{"formula": "SnK2SeTe", "sg": "P21/m", "xc": "r²SCAN+rVV10", "electron effective mass [electron masses]": 0.35}
{"formula": "Cu8NbTaTi2", "sg": "C2/m", "case": "-1% equibiaxial strain in (010)", "xc": "DFT-r2SCAN", "longest distance from Ta to its first shell of neighbours [Å]": 2.742, "strain normal to the (010) plane [%]": 0.668}
{"formula": "MoNb4Ta", "sg": "Cmmm", "case": "under uniaxial strain of +2% in the [100] direction", "xc": "r²SCAN+SOC", "calculated band gap [eV]": 0.0}
{"formula": "scheelite-type scandium vanadate", "sg": "I41/a", "xc": "HISS", "lowest optical phonon at the zone centre (negative if imaginary) [cm⁻¹]": 194.9}
{"formula": "TiScP2", "sg": "R-3m", "xc": "BEEF-vdW", "volume [Å³ per atom]": 17}
{"formula": "In3Al3Mg2", "sg": "C222", "xc": "DFT-PBEsol", "bulk modulus [GPa]": 53}
{"formula": "GaP", "sg": "P-6m2", "experimental value": "GaP (cubic, F-43m): density 4.138 g/cm³ (300 K)", "xc": "DFT-r2SCAN", "density [g/cm³]": 4.795, "mean distance to the nearest neighbour [Å]": 2.595, "lattice constant a [Å]": 3.599, "lattice constant c [Å]": 3.109, "shortest distance from Ga to another atom [Å]": 2.595}
{"formula": "Al2Ga2PSb3", "sg": "P3m1", "xc": "DFT-HSE06", "remark": "doubtful: it includes the strain energy of another functional's geometry", "formation energy [eV per atom]": -0.3}